First-principles data

Calculations on p-type transport in Ba2OI2 (space group #72) with HSE06+SOC yield a Seebeck coefficient at 600 K (doping 1e+18 per cm³) of 641 μV/K, a Seebeck coefficient at 600 K (doping 1e+19 per cm³) of 444 μV/K, a Seebeck coefficient at 600 K (doping 1e+20 per cm³) of 259 μV/K and a Seebeck coefficient at 600 K (doping 1e+21 per cm³) of 118 μV/K.

Calculations on electrons as charge carriers in Zn2InO2(PO4) (space group #15) with HSE06+SOC yield a Seebeck coefficient at 600 K (doping 1e+18 per cm³) of -450 μV/K, a Seebeck coefficient at 600 K (doping 1e+19 per cm³) of -257 μV/K and a Seebeck coefficient at 600 K (doping 1e+20 per cm³) of -95 μV/K.